{"compound": "hydroxyl-terminated α-Al₂O₃(0001) at a bridging OH coverage of 15.3 nm⁻²", "system": "surface O atom (bonded to 2 Al, and to Mo of the adsorbate; level with the adsorbate-free surface's top heavy atom) beside the adsorbed product of the step O-H* + MoOCl4 → O-MoOCl3* + HCl, adsorbed at a surface density of 0.73 × 10¹⁴ per cm²", "method": "r2SCAN on r2SCAN+rVV10 geometries", "remark": "the product may have lower forms", "net Bader charge of the oxygen atom in the ground state [e]": -1.27, "Bader charge of O with the core hole (hole charge included) [e]": -0.82}
{"compound": "rhombohedral lanthanum aluminium oxide", "system": "Mg substitutional on Al, charge -1, atom: O with 1 Al at 1.84 Å, 1 Mg at 2.00 Å and 4 La at 2.46 to 2.88 Å, 2.0 Å from the defect", "method": "DFT-r2SCAN", "net Bader charge on O in the ground state [e]": -1.52, "Δq_Bader(O) relative to the pristine bulk [e]": 0.03}
{"compound": "amorphous SiO₂ with a surface OH density of 4.1 nm⁻²", "system": "surface O atom (bonded to Si, and to C of the adsorbate; 2.1 Å below the adsorbate-free surface's top heavy atom) beside reacted butanal (inserted into a surface Si-O bond), adsorbed at a surface density of 0.69 × 10¹⁴ per cm²", "method": "r2SCAN on r2SCAN+rVV10 geometries", "remark": "one small patch, and a learned potential made the glass; the surface is metastable, as it has a lower form; other products may be lower", "net Bader charge of the oxygen atom in the ground state [e]": -1.40, "Bader charge of O with the core hole (hole charge included) [e]": -0.79}
{"compound": "hydroxylated monoclinic ZrO2(001), with 7.5 bridging OH per nm²", "system": "surface O atom (bonded to 4 Zr; 2.6 Å below the surface's top heavy atom; one of 8 alike)", "method": "r2SCAN on r2SCAN+rVV10 geometries", "net Bader charge of the oxygen atom in the ground state [e]": -1.34, "Bader charge of O with the core hole (hole charge included) [e]": -0.84}
{"compound": "monoclinic HfO2", "space_group": "P21/c", "system": "S on O's site next to interstitial H, charge +1, on the O site with 3 Hf at 2.04 to 2.14 Å", "method": "DFT-r2SCAN", "Bader atomic charge at a single O site (distance to defect centre: 0.9 Å) [e]": -1.34, "Bader atomic charge at a single Hf site (distance to defect centre: 1.9 Å) [e]": 2.54, "Bader atomic charge at a single Hf site (distance to defect centre: 2.4 Å) [e]": 2.65, "Bader atomic charge at a single O site (distance to defect centre: 2.6 Å) [e]": -1.34, "Bader atomic charge at a single O site (distance to defect centre: 2.8 Å) [e]": -1.35, "Bader atomic charge at a single Hf site (distance to defect centre: 2.9 Å) [e]": 2.65}
{"compound": "rutile SnO2", "space_group": "P42/mnm", "system": "In on Sn's site next to a vacancy of O, charge +1, atom: O with 2 Sn at 1.99 to 2.12 Å and 1 In at 2.09 Å, 2.1 Å from the defect", "method": "DFT-r2SCAN", "net Bader charge on O in the ground state [e]": -1.25, "Δq_Bader(O) relative to the pristine bulk [e]": 0.04}